Simulation summary

Ni₂CuIn₄ in R3̄m, with the lattice vectors of Ni₂CuSn₄ | PBEsol | calculated band-gap energy: 0.00 eV
Pt₃Se₂ in R32 | HSEsol | elastic stiffness coefficient c33: 250.0 GPa | elastic stiffness coefficient c44: 18.97 GPa | VRH Poisson's ratio: 0.391 | polycrystalline longitudinal sound velocity: 3.730 km s⁻¹ | v_t (polycrystal): 1.577 km s⁻¹ | θ_D from the mean sound velocity: 202.1 K
AlSe₂ in P1̄, with the lattice vectors of AlS₂ | r2SCAN+D3(BJ) | shear modulus (VRH average): 18.21 GPa | Young's modulus E in the Hill approximation: 48.67 GPa | VRH Poisson's ratio: 0.336
HfCo₈ in I4/mmm, FM spin arrangement | PBEsol | mean density of states in a window of roughly ±0.4 eV centred on E_F: 1.107 states/eV per atom | DOS spin polarization near E_F: -57.39 % | highest spin magnetic moment among all atomic sites: 1.394 μB
PtBi in P63/mmc, on the lattice of PtSb | HISS+SOC | mean density of states in a window of roughly ±0.2 eV centred on E_F: 0.342 states/eV per atom
Ag₂AlF₅ in Immm | LDA (remark: doubtful: it includes the strain energy of another functional's geometry) | formation energy from the elements: -2.38 eV per atom
CaCo2Si2 in I4/mmm | PBEsol+DMFT | maximum dynamically screened moment of a d shell in the paramagnetic state: 0.099 μB | maximum short-time (τ = 0) d-shell moment: 1.350 μB | m*/m_band: 1.211
LaY₂Co₂B₂O₃ in I4/mmm, biaxial ε_∥ = -0.5%, (001) plane | PBEsol+DMFT | maximum dynamically screened moment of a d shell in the paramagnetic state: 0.067 μB | maximum short-time (τ = 0) d-shell moment: 1.343 μB | m*/m_band: 1.098
HfTa in Pm3̄m, biaxial ε_∥ = -0.75%, (001) plane | PET-OMAD-S (machine-learned potential) (remark: without LO-TO splitting) | highest phonon wavenumber at q = 0 (without LO–TO splitting): 141 1/cm
CuAuSn in R3̄m | PET-OMat-S (machine-learned potential) | lowest optical-branch frequency at the BZ center (negative for an imaginary mode): 27.12 1/cm
W₂CoPt₂Si₄ in P3m1 | LDA | calculated band-gap energy: 0.00 eV
CaMn₂O₃ in Cmmm | LDA (remark: doubtful: it includes the strain energy of another functional's geometry) | formation energy from the elements: -2.07 eV per atom
W₃Pt in Pm3̄n | MS0 | mean density of states in a window of roughly ±0.2 eV centred on E_F: 0.851 states/eV per atom
Ta₂MnPd₉ in I4/mmm, [100] axis strained by +2.4%, remaining dimensions unchanged | HSE06 (remark: not the ground state) | calculated band-gap energy: 0.00 eV
Ga₄Al₂PSb₅ in R3, biaxial ε_∥ = -1.5%, (101̄0) plane | SevenNet-0 (machine-learned potential) | strain-induced change in total energy: 2.794 meV per atom | average in-plane stress (σ_xx + σ_yy)/2 (tensile > 0): -1.046 GPa
Sn₁₃C in I4̄m2, pressurized to 1 GPa | r2SCAN | lattice constant a: 4.456 Å | c: 44.49 Å | crystal density: 5.847 g cm⁻³ | average nearest-neighbor distance: 2.713 Å | minimum first-shell distance around Sn: 2.440 Å | maximum first-shell Sn–neighbour separation r_max: 2.808 Å